r2SCAN+U run on RbCeMgCl6 (P-31c) finished: distance to the next valence band of its spin = 0.00 eV, distance to the valence top of the other spin = 2.18 eV
r2SCAN+U run on La2CoTi3O10 (I-4m2) finished: distance to the next valence band of its spin = 0.27 eV
r2SCAN+U+rVV10 run on Rb2TlFeCl6 (R-3m) finished: distance to the next valence band of its spin = 0.57 eV
r2SCAN+rVV10 run on C26H24Cl2CoN4O8 (P-1) finished: distance to the next valence band of its spin = 0.04 eV, distance to the valence top of the other spin = 0.21 eV
r2SCAN+U run on Na3Cd2UO6 (C2/m) finished: distance to the next valence band of its spin = 1.06 eV, distance to the valence top of the other spin = 1.05 eV
DFT (r2SCAN) run on Fr2OsBrClF4 (Fmm2) finished: distance to the next valence band of its spin = 0.54 eV
r2SCAN+rVV10 run on K2TbPuTe4 (P2/m) finished: distance to the next valence band of its spin = 0.10 eV
r2SCAN+rVV10 run on Na2Sr3PaS6 (C2/m) finished: distance to the next valence band of its spin = 2.24 eV, distance to the valence top of the other spin = 2.20 eV
r2SCAN+U run on La2MoO5 (P4/m) finished: distance to the next valence band of its spin = 0.00 eV
r2SCAN+U run on VP4O12 (C2/c) finished: distance to the next valence band of its spin = 0.59 eV
DFT (r2SCAN) run on Ba8Cr3N8 (C2/m) finished: distance to the next valence band of its spin = 0.19 eV
r2SCAN+rVV10 run on 3R-NbS2 finished: distance to the next valence band of its spin = 0.13 eV
r2SCAN+U run on FeGe(BO3)2 (P-1) finished: distance to the next valence band of its spin = 1.20 eV
DFT (r2SCAN) run on Ag2HgRuF8 (P2/m) finished: distance to the next valence band of its spin = 0.48 eV
r2SCAN+U run on NiNb2Te2O10 (P-1) finished: distance to the next valence band of its spin = 0.00 eV
r2SCAN+rVV10 run on Rb2CdNp2Se6 (C2/m) finished: distance to the next valence band of its spin = 0.01 eV
r2SCAN+U run on LiCoFeO4 (Imma) finished: distance to the next valence band of its spin = 0.00 eV
r2SCAN+U run on MgFeAlO4 (Imma) finished: distance to the next valence band of its spin = 0.01 eV
DFT (r2SCAN) run on BaF3 (Pmmn) finished: distance to the next valence band of its spin = 0.09 eV
DFT (r2SCAN) run on Ba2BiPdO6 (C2/m) finished: distance to the next valence band of its spin = 0.00 eV
r2SCAN+U run on MnSeO3 (P21/c) finished: distance to the next valence band of its spin = 0.19 eV
r2SCAN+U run on Na2AgCeBr6 (C2) finished: distance to the next valence band of its spin = 0.68 eV, distance to the valence top of the other spin = 0.68 eV
r2SCAN+U run on Tl3UF7 (Cm) finished: distance to the next valence band of its spin = 0.10 eV, distance to the valence top of the other spin = 2.03 eV
DFT (r2SCAN) run on Ca2Tc3O8 (C2/m) finished: distance to the next valence band of its spin = 0.00 eV
DFT (r2SCAN) run on Sr6Ga2RuO12 (C2/m) finished: distance to the next valence band of its spin = 0.00 eV
r2SCAN+U run on ZnCoTi(PO4)3 (R3c) finished: distance to the next valence band of its spin = 0.02 eV
DFT (r2SCAN) run on Na3Tl3FeO8 (C2/m) finished: distance to the next valence band of its spin = 0.42 eV
r2SCAN+U run on Fr2MnF5 (P4/mmm) finished: distance to the next valence band of its spin = 1.31 eV
DFT (r2SCAN) run on inverse spinel CuGa2O4 (Imma) finished: distance to the next valence band of its spin = 0.03 eV
DFT (r2SCAN) run on La5MgIr3O16 (P-1) finished: distance to the next valence band of its spin = 0.01 eV
r2SCAN+U run on CoFeF4 (Pnc2) finished: distance to the next valence band of its spin = 1.12 eV
r2SCAN+rVV10 run on Cs2ReBrCl5 (I4mm) finished: distance to the next valence band of its spin = 0.00 eV